{"formula": "AgNO₃", "sg": "No. 18", "case": "Pb_Ag, substituted fraction x = 1/8", "xc": "DFT-HSE06", "remark": "doubtful: it includes the strain energy of another functional's geometry", "substitution energy [eV]": 0.24}
{"formula": "NiIn3", "sg": "P42/mnm", "case": "Cd substituting for In (6-fold site), 1 in 24", "xc": "PET-OMat-S (machine-learned potential)", "substitution energy [eV]": -0.14}
{"formula": "chalcopyrite CdGeAs₂", "case": "Na_Ge, substituted fraction x = 1/8", "xc": "MS1", "remark": "doubtful: it includes the strain energy of another functional's geometry", "substitution energy [eV]": 2.03}
{"formula": "ordered Mg₀.₃₇₅Cd₀.₆₂₅Te", "sg": "No. 6", "case": "Bi_Te (site 4 of 8), substituted fraction x = 1/16", "xc": "r2SCAN+rVV10", "remark": "doubtful: it includes the strain energy of another functional's geometry", "substitution energy [eV]": 2.44}